Calculated properties

When a P atom (bonded to 3 In at 2.51 to 2.54 Å; 2.0 Å into the InP from the interface) in a stack of HfO2 on In-terminated InP(001) is calculated with HSE06 (remark: one small model of the interface), the ground-state intrinsic atomic orbital (IAO) charge on the phosphorus atom is -0.38 e.
When a P atom (bonded to 4 In at 2.55 to 2.56 Å; 2.3 Å into the InP from the interface) in a stack of pseudomorphic In0.5Ga0.5As on InP(001) is calculated with HSE06 (remark: one small model of the interface; the alloy is an ordered stand-in), the ground-state intrinsic atomic orbital (IAO) charge on the phosphorus atom is -0.32 e.